With DFT (r2SCAN), we obtain for BaCoSi$_2$ (space group Cmcm) (spin polarisation off) an E$_{form}$ of -0.2 eV atom⁻¹.

With r²SCAN+rVV10, we obtain for Cu$_2$InGaTe$_4$ (space group I-4) an E$_{form}$ of -0.3 eV atom⁻¹.

With DFT (r2SCAN), we obtain for ordered TiGe$_{0.5}$Si$_{0.5}$ (space group P2$_1$/m) an E$_{form}$ of -0.7 eV atom⁻¹.

Calculations on KMgPO$_4$·6H$_2$O (space group Pmn2$_1$) with r²SCAN+rVV10 yield an E$_{form}$ of -1.6 eV atom⁻¹. Measurements on it find a formation enthalpy of -3724.3 kJ/mol for KMgPO4(H2O)6 (298 K).

Calculations on ordered In$_{0.5}$Al$_{0.5}$N (space group Pna2$_1$) with DFT (r2SCAN) yield an E$_{form}$ of -0.9 eV atom⁻¹.

Calculations on Mg$_2$BN$_2$Br (space group R-3m) with DFT (r2SCAN) yield an E$_{form}$ of -1.2 eV atom⁻¹.

Calculations on TiFeAs (space group Pnma) with DFT (r2SCAN) yield an E$_{form}$ of -0.7 eV atom⁻¹.

With DFT (r2SCAN), we obtain for La$_3$Re$_2$O$_{10}$ (space group C2/m) an E$_{form}$ of -2.9 eV atom⁻¹.